| crystal | symmetry | case | theory | remark | result | measured |
|---|---|---|---|---|---|---|
| NbW₂CrP₂ | P4mm | - | PET-OMat-S (machine-learned potential) | - | average volume per atom 15 Å³ per atom | - |
| (100) Pt₂GeSi surface | Pmn2₁ | 7.3 Å thick film | PBEsol | doubtful: it includes the strain energy of another functional's geometry | surface energy σ 1.6 J/m^2 | - |
| (100) MnP-type RuP surface | - | 8.2 Å thick film | r²SCAN | doubtful: it includes the strain energy of another functional's geometry | surface energy σ 2.3 J/m^2 | - |
| TiHfTaNbO₈ | P-1 | - | PBE | - | ρ 7.255 g/cc; mean nearest-neighbor separation 2.027 angstrom; lattice parameter a 4.808 angstrom; b 5.725 angstrom; cell parameter along the c axis 5.735 angstrom; average bond length from Hf to its 6 closest atoms 2.090 angstrom | - |
| rutile IrO₂ | - | neutral Ir-site vacancy, O-rich limit, 24-atom supercell | MACE-MPA-0 (machine-learned potential) | - | defect formation energy 0.0 eV | - |
| CSi₉ | I-4m2 | neutral Li interstitial defect, supercell size: 50 atoms | PBE | - | largest host-atom relaxation distance 0.182 angstrom | - |
| In2AlAs3 | P3m1 | (11-20) surface, 8.5 Å film | PBE | - | EA 4.0 eV | - |
| Cd₄Te₃S | P-43m | - | PBEsol | - | ω_max(Γ) of the simulation cell 239.5 cm^-1; ΔH_mix relative to CdS (F-43m) and CdTe (F-43m) 25.75 meV/atom | - |
| MgAl₅ | - | (010) surface slab, around 7 Å thick, {110} surface in the parent cubic setting, substitutional Zn on the outermost Al sites | r²SCAN+SOC | doubtful | electronic density of states near the Fermi level (within about 0.2 eV) 0.272 states/eV per atom | - |
| (10-10) hexagonal CdS surface | - | 7.1 Å thick film | r²SCAN | - | mean nearest-neighbor separation 2.469 angstrom; slab thickness d between the centres of the outermost atoms 5.303 angstrom; shortest nearest-neighbor distance 2.430 angstrom | - |
| bismuthinite (Bi₂S₃) | Pnma | atomically thin sheet, thickness 1 layer | SevenNet-0+D3(BJ) (machine-learned potential) | - | energy of cleavage 0.7 J/m^2 | - |
| (111) body-centered cubic Mo surface | - | 5.4 Å thick film | BLYP | - | surface energy σ 2.5 J/m^2 | Mo (Im-3m): mean surface energy 1.96 J/m² (solid-vapor, at the melting point) |
| H2CoO2 | P-3m1 | - | rev-vdW-DF2 | - | lattice parameter a 3.118 angstrom; cell parameter along the c axis 4.583 angstrom; ρ 4.000 g/cc; mean nearest-neighbor separation 1.202 angstrom; mean interlayer distance 4.583 angstrom | a = 3.17 Å (brucite type), density 3.81 g/cm³ (β, C6 type) |
| (010) Ga₂AlN₃ surface | Immm | 8.3 Å thick film | LAK | - | EA 3.0 eV | - |
| (11-20) InGa₄As₄Sb surface | R3m | 6.2 Å thick film | PBE+D3(BJ) | doubtful: it includes the strain energy of another functional's geometry | surface energy σ 0.7 J/m^2 | - |
| (110) CsCl-type CsI surface | Pm-3m | 9.6 Å thick film | PBE+D3(BJ) | - | calculated bandgap energy 3.4 eV | bulk CsI (Pm-3m): band gap 6.1 eV (300 K, Tl-activated scintillator) |